When the reaction C2H4(g) → C2H4* (addition to dangling bonds; one C atom bonds to each site) at two top atoms that face each other across a trough (bare C and bare C) on otherwise hydrogen-terminated diamond(110) (1.07 nm² slab cell) is calculated with ωB97M-V//r2SCAN+rVV10 (remark: not checked against measurements), the adsorption energy prior to reaction, negative for binding is -0.22 eV and the reaction energy with the separated reactants as the zero of energy, to the product is -4.14 eV.
We ran HSE06-D3(BJ)//r2SCAN+rVV10 on the reaction O-Si(NMe2)3* + H2O → O-Si(NMe2)2(OH)* + HNMe2 (co-reactant's ligand exchange; following O-H* + Si(NMe2)4 → O-Si(NMe2)3* + HNMe2; the grafted Si is bonded to one O of the surface) on α-cristobalite SiO2(101) surface with 4.9 single silanol groups/nm² (periodic cell with a 1.63 nm² cross section) (remark: not checked against measurements) and found that its adsorption energy prior to reaction (negative values indicate binding) is -0.70 eV, its E(separated products) − E(separated reactants) is -0.40 eV, its net energy change from isolated reactants to isolated products at the most favorable site examined is -0.58 eV, its ΔE (separated reactants → adsorbed products, before desorption) is -0.82 eV and its desorption energy of the gas-phase product is 0.42 eV.
When the reaction W(CO)6 → W(CO)5* + CO* (dissociative adsorption) on clean Rh(111) (0.99 nm² slab cell) is calculated with RPBE//r2SCAN+rVV10 (remark: not checked against measurements; its electronic state is in doubt; r2SCAN+rVV10's magnetism here may be an artefact), the adsorption energy prior to reaction, negative for binding is -0.17 eV and the reaction energy with the separated reactants as the zero of energy, to the product is -1.29 eV.
We ran RPBE//r2SCAN+rVV10 on the etch step (*Si)3Si(OH) + HCl(g) → (*Si)2SiCl(OH) + *SiH (HCl breaking the Si-Si back bond) on Si(111), with one OH on each top Si atom (1.15 nm² cell) (remark: not checked against measurements; a proton is already shared or passed in the adsorbed state) and found that its pre-reaction adsorption energy (negative = favorable) is -0.03 eV.
We ran rev-vdW-DF2//r2SCAN+rVV10 on the reaction O-H* + InCp → O-In* + CpH (first ligand exchange) on hydroxylated bixbyite In2O3(111) surface with a bridging OH density of 3.4 nm⁻² (1.78 nm² slab cell) (remark: not checked against measurements; a bond of the adsorbed molecule has already changed) and found that its adsorption energy prior to reaction, negative for binding is -1.58 eV.
When the reaction O-ZnEt* + H2O → O-Zn(OH)* + C2H6 (co-reactant's ligand exchange; following O-H* + ZnEt2 → O-ZnEt* + C2H6; the grafted Zn is bonded to one O and two OH of the surface) on hydroxylated α-Al2O3(0001) surface bearing 15.3 bridging OH per nm² (periodic cell with a 1.37 nm² cross section) is calculated with HSE06-D3(BJ)//r2SCAN+rVV10 (remark: not checked against measurements; the reference surface relaxed to a lower form), the adsorption energy prior to reaction (negative values indicate binding) is -0.63 eV, the E(separated products) − E(separated reactants) is -0.51 eV, the ΔE (separated reactants → adsorbed products, before desorption) is -0.81 eV and the desorption energy of the gas-phase product is 0.30 eV.
We ran HSE06-D3(BJ)//r2SCAN+rVV10 with a CCSD(T) cluster correction on the etch step (*N)2(*NH)Si(OCH3) + HF(g) → (*N)2SiF(OCH3)···*NH2 (HF adding across the Si-N back bond (to *NH)) on β-Si3N4(0001) with a mixed termination of 6.0 NH2 nm⁻² and 6.0 NH nm⁻² (periodic slab with a lateral area of 1.50 nm²) (remark: not checked against measurements) and found that its pre-reaction adsorption energy (negative = favorable) is -0.76 eV.
When the ligand transfer F* + B(OCH3)3 → OCH3* + BF(OCH3)2, which hands OCH3 to a top La atom (originally bonded to 9 F) on (0001)-oriented LaF3 surface (lateral cell area of 1.33 nm²) is calculated with HSE06-D3(BJ)//r2SCAN+rVV10 (remark: not checked against measurements), the pre-reaction adsorption energy, negative for a bound state is -1.23 eV and the reaction energy before product desorption, relative to the separated reactants is -0.85 eV.
We ran RPBE//r2SCAN+rVV10 on the reaction NH2* + N2H4 → NHNH2* + NH3 (surface group's replacement) on amorphous Si2N2O with 1.7 NH2, 3.4 OH and 3.4 NH per nm² (periodic cell with a 1.18 nm² cross section) (remark: not checked against measurements; one patch of a glass that a learned potential made) and found that its adsorption energy prior to reaction (negative values indicate binding) is -0.18 eV and its net energy change from isolated reactants to isolated products at the most favorable site examined is -0.08 eV.
We ran RPBE//r2SCAN+rVV10 on the reaction AsH2C(CH3)3(g) + CH3* → AsHC(CH3)3* + CH4(g) (exchange with a surface group; the molecule's H atom bonds to the surface group's C atom, and the rest of the molecule stays on the surface) at a surface In atom on otherwise clean InP(111)A-2×2 (a neighbouring P bears H, 1.80 nm² cell) (remark: not checked against measurements) and found that its adsorption energy prior to reaction, negative for binding is -0.02 eV, its energy of reaction between isolated reactants and isolated products is -0.83 eV, its reaction energy ΔE, separated reactants → adsorbed products (before desorption) is -0.71 eV and its desorption energy of the gaseous product is -0.12 eV.
When the reaction SiH3CH3(g) → SiH2CH3* + H* (dissociative adsorption; SiH2CH3 goes to the C atom and H to the Si atom) at two bonded surface atoms (bare Si and bare C) on otherwise H-covered 4H-SiC(11-20) (1.07 nm² cell) is calculated with HSE06-D3(BJ)//r2SCAN+rVV10 with a ωB97M-V cluster correction (remark: not checked against measurements), the adsorption energy prior to reaction (negative values indicate binding) is -0.63 eV and the E_rxn of the product vs. separated reactants is -2.93 eV.
We ran RPBE//r2SCAN+rVV10 on the reaction HfCl4 → HfCl3* + Cl* (dissociative adsorption) on m-WO3(001) (clean) (1.08 nm² slab cell) (remark: not checked against measurements) and found that its adsorption energy prior to reaction, negative for binding is 0.24 eV and its reaction energy with the separated reactants as the zero of energy, to the product is 1.21 eV.
We ran HSE06-D3(BJ)//r2SCAN+rVV10 on the ligand transfer O* + COCl2 → O-COCl* + Cl*, which hands Cl to a top Zr atom (originally bonded to 6 O) on bare monoclinic ZrO2(-111) (1.33 nm² cell) (remark: not checked against measurements) and found that its pre-reaction adsorption energy, negative for a bound state is -0.86 eV and its reaction energy with the separated reactants as the zero of energy is -3.07 eV.
When the etch step (*Ge)2(*GeH)GeI + I(g) → (*Ge)(*GeH)GeI2 + *Ge• (I• breaking the Ge-Ge back bond) on Ge(100)-(2×1) passivated with one H per dimer atom (two per dimer) (lateral cell area of 1.28 nm²) is calculated with RPBE//r2SCAN+rVV10 (remark: not checked against measurements; without the halogen atom's spin-orbit coupling), the pre-reaction adsorption energy, negative for a bound state is -0.27 eV.
We ran RPBE//r2SCAN+rVV10 on the reaction O-Ta(NMe2)4* + H2O → O-Ta(NMe2)3(OH)* + HNMe2 (co-reactant's ligand exchange; following O-H* + Ta(NMe2)5 → O-Ta(NMe2)4* + HNMe2; the grafted Ta is bonded to one O and one OH of the surface) on amorphous Ta2O5 with 4.7 OH/nm² (1.27 nm² slab cell) (remark: not checked against measurements; one patch of a glass that a learned potential made) and found that its adsorption energy prior to reaction, negative for binding is 0.55 eV, its energy of reaction between isolated reactants and isolated products is -0.39 eV, its reaction energy for the lowest-energy site found, between separated reactants and separated products is -1.44 eV, its reaction energy ΔE, separated reactants → adsorbed products (before desorption) is -0.09 eV and its desorption energy of the gaseous product is -0.30 eV.
We ran rev-vdW-DF2//r2SCAN+rVV10 on the reaction AsH3(g) → AsH2* + H* (dissociative adsorption; AsH2 goes to the Ga atom and H to the As atom) at two bonded surface atoms (bare Ga and bare As) on clean GaAs(110) surface under +3.0% in-plane strain (1.44 nm² slab cell) (remark: not checked against measurements) and found that its adsorption energy prior to reaction, negative for binding is -0.51 eV and its reaction energy with the separated reactants as the zero of energy, to the product is -0.65 eV.
When the ligand transfer F* + BBr3 → Br* + BFBr2, which hands Br to a top Al atom (originally bonded to 6 F) on sixfold-coordinated site on the α-AlF3 (01-12) surface (lateral cell area of 1.92 nm²) is calculated with HSE06-D3(BJ)//r2SCAN+rVV10 (remark: not checked against measurements), the pre-reaction adsorption energy, negative for a bound state is -1.09 eV, the E_rxn, isolated reactants to isolated products is -0.37 eV, the reaction energy before product desorption, relative to the separated reactants is -1.37 eV and the product desorption energy is 1.00 eV.
We ran HSE06-D3(BJ)//r2SCAN+rVV10 on the etch step (*Ge)2(*SiH)Ge• + CH2F2(g) → (*Ge)2(*SiH)GeF + CH2F(g) (the dangling bond taking F from CH2F2) on Si0.5Ge0.5(100)-(2×1), with one H on each dimer atom (1.22 nm² cell) (remark: not checked against measurements; one random arrangement of the alloy) and found that its pre-reaction adsorption energy (negative = favorable) is -0.18 eV, its E(separated products) − E(separated reactants) is 0.44 eV, its energy of the adsorbed products relative to the separated reactants is 0.23 eV and its desorption energy of the gas-phase product is 0.21 eV.
We ran RPBE//r2SCAN+rVV10 on the reaction O-H* + AlMe3 → O-AlMe2* + CH4 (first ligand exchange) on TiN(111) with a complete O layer at the next N layer's sites and H on 1/3 of the O (0.93 nm² slab cell) (remark: not checked against measurements) and found that its adsorption energy prior to reaction, negative for binding is -0.37 eV, its energy of reaction between isolated reactants and isolated products is -1.30 eV, its reaction energy for the lowest-energy site found, between separated reactants and separated products is -1.62 eV, its reaction energy ΔE, separated reactants → adsorbed products (before desorption) is -1.08 eV and its desorption energy of the gaseous product is -0.22 eV.
When the reaction O-MoF5* + H2O → O-MoF4(OH)* + HF (co-reactant's ligand exchange; following O-H* + MoF6 → O-MoF5* + HF; the grafted Mo is bonded to one O and one OH of the surface) on amorphous InGaZnO4 with 6.9 OH/nm² (1.16 nm² slab cell) is calculated with HSE06-D3(BJ)//r2SCAN+rVV10 (remark: not checked against measurements; one patch of a glass that a learned potential made), the adsorption energy prior to reaction, negative for binding is -0.86 eV, the energy of reaction between isolated reactants and isolated products is -0.06 eV, the reaction energy for the lowest-energy site found, between separated reactants and separated products is -0.10 eV, the reaction energy ΔE, separated reactants → adsorbed products (before desorption) is -0.82 eV and the desorption energy of the gaseous product is 0.76 eV.
When the reaction SiH2(NEt2)2 → SiH2(NEt2)* + NEt2* (dissociative adsorption) on bare monoclinic HfO2(-111) (1.31 nm² cell) is calculated with r2SCAN+rVV10 (remark: not checked against measurements), the adsorption energy prior to reaction, negative for binding is -1.96 eV, the reaction energy with the separated reactants as the zero of energy, to the product is -1.83 eV and the best-site reaction energy, separated reactants to product (best of the sites found) is -2.41 eV.
When the reaction PH2C(CH3)3(g) → PHC(CH3)3* + H* (dissociative adsorption; PHC(CH3)3 goes to the Al atom and H to the As atom) at two bonded surface atoms (bare Al and bare As) on adsorbate-free AlAs(110) (periodic cell with a 1.36 nm² cross section) is calculated with rev-vdW-DF2//r2SCAN+rVV10 (remark: not checked against measurements), the adsorption energy prior to reaction (negative values indicate binding) is -1.26 eV and the E_rxn of the product vs. separated reactants is -0.46 eV.
When the ligand transfer O* + SOF2 → O-SOF* + F*, which hands F to a top Mo atom (originally bonded to 6 O) on MoO3(010) (α phase, bare surface) (lateral cell area of 1.29 nm²) is calculated with ωB97M-V//r2SCAN+rVV10 (remark: not checked against measurements; the slab may be too thin), the pre-reaction adsorption energy, negative for a bound state is -0.25 eV and the reaction energy with the separated reactants as the zero of energy is 0.59 eV.
We ran r2SCAN+rVV10 on the reaction O-H* + SiH3(NiPr2) → O-SiH3* + HNiPr2 (first ligand exchange) on hydroxylated rutile SnO2(110) at terminal and bridging OH coverages of 4.7 and 4.7 per nm² (1.29 nm² slab cell) (remark: not checked against measurements; sensitive to the slab's thickness) and found that its adsorption energy prior to reaction, negative for binding is -0.63 eV.
When the etch step CH3F(g) → CH3 (on 1 Al) + F (on 1 Al) (CH3F breaking its C-F bond) on bare Al(111) (1.10 nm² cell) is calculated with rev-vdW-DF2//r2SCAN+rVV10 (remark: not checked against measurements), the pre-reaction adsorption energy, negative for a bound state is -0.18 eV and the reaction energy with the separated reactants as the zero of energy is -2.01 eV.
When the etch step NF3(g) → F (on 1 Ni) + NF2 (on 1 Ni) (NF3 breaking its N-F bond) on NiO(100) at zero adsorbate coverage (lateral cell area of 1.38 nm²) is calculated with HSE06-D3(BJ)//r2SCAN+rVV10 (remark: not checked against measurements; no Hubbard U), the pre-reaction adsorption energy, negative for a bound state is -0.28 eV and the reaction energy with the separated reactants as the zero of energy is 0.36 eV.
When the etch step COF2(g) → COF (on 1 S) + F (on 1 Zn) (COF2 breaking its C-F bond) on adsorbate-free zinc-blende ZnS(110) surface (lateral cell area of 1.22 nm²) is calculated with HSE06-D3(BJ)//r2SCAN+rVV10 (remark: not checked against measurements), the pre-reaction adsorption energy, negative for a bound state is -0.49 eV and the reaction energy with the separated reactants as the zero of energy is 0.16 eV.
We ran rev-vdW-DF2//r2SCAN+rVV10 on the reaction OH* + AcOH → OAc* + H2O (surface group's replacement) on hydroxylated (001) surface of anatase TiO2, bearing 4.7 terminal OH groups per square nanometre (1.28 nm² slab cell) (remark: not checked against measurements) and found that its adsorption energy prior to reaction, negative for binding is -0.88 eV, its energy of reaction between isolated reactants and isolated products is 0.05 eV, its reaction energy for the lowest-energy site found, between separated reactants and separated products is -0.07 eV, its reaction energy ΔE, separated reactants → adsorbed products (before desorption) is -0.51 eV and its desorption energy of the gaseous product is 0.56 eV.
When the etch step CH3F(g) → CH3 (on 1 O) + F (on 1 Ge) (CH3F breaking its C-F bond) on bare rutile GeO2(110) (1.07 nm² cell) is calculated with rev-vdW-DF2//r2SCAN+rVV10 (remark: not checked against measurements; sensitive to the slab's thickness), the pre-reaction adsorption energy (negative = favorable) is -0.66 eV and the product energy minus the sum of the isolated reactant energies is -1.73 eV.
When the reaction PH3(g) → PH2* + H* (dissociative adsorption; PH2 goes to the N atom and H to the In atom) at two bonded surface atoms (bare In and bare N) on clean (10-10)-oriented InN surface (1.61 nm² slab cell) is calculated with RPBE//r2SCAN+rVV10 (remark: not checked against measurements), the adsorption energy prior to reaction, negative for binding is -0.61 eV and the reaction energy with the separated reactants as the zero of energy, to the product is -1.41 eV.
When the reaction H2 → H* + H* (dissociative adsorption) on clean Pd(111) (1.05 nm² slab cell) is calculated with RPBE//r2SCAN+rVV10 (remark: not checked against measurements; its electronic state is in doubt), the adsorption energy prior to reaction, negative for binding is 0.04 eV, the reaction energy with the separated reactants as the zero of energy, to the product is -0.75 eV and the best-site reaction energy, separated reactants to product (best of the sites found) is -0.80 eV.
We ran rev-vdW-DF2//r2SCAN+rVV10 on the ligand transfer F* + HfCl4 → Cl* + HfFCl3, which hands Cl to a top Li atom (originally bonded to 5 F) on LiF(100) (1.18 nm² cell) (remark: not checked against measurements) and found that its pre-reaction adsorption energy, negative for a bound state is -0.76 eV and its E_rxn, isolated reactants to isolated products is 0.16 eV.